First-principles data

According to PBEsol on HSE06 geometries, the Mn–As complex (Mn_Ga–As_N) in α-gallium nitride (charge 0, spin 2, about C3v symmetry, nucleus: Ga with 4 N at 1.92 to 1.96 Å, 3.26 Å from the atom with the most spin, mean of 6 alike) has a ⁶⁹Ga quadrupolar coupling constant CQ of -8.00 MHz and a spin-up minus spin-down electron count in the atom's Voronoi cell of 0.013 electrons.

According to DD-PBE0 on HSE06 geometries, a substitutional Li impurity at the Ga site (Li_Ga) in beta-gallium(III) oxide (charge -1, spin 1/2, on the Ga site with 4 O at a mean 1.84 Å, about Cs symmetry, nucleus: Ga with 6 O at 1.84 to 2.13 Å, 4.3 Å from the atom with the most spin, mean of 2 alike) has a ⁶⁹Ga quadrupolar coupling constant CQ of -25.9 MHz and a spin-up minus spin-down electron count in the atom's Voronoi cell of 0.000 electrons.